Simulation summary

## TiNiAl2 (space group Pmc21)
PET-OMat-S (machine-learned potential) results
min. optical phonon freq. at Γ (imag. as negative): 90.80 1/cm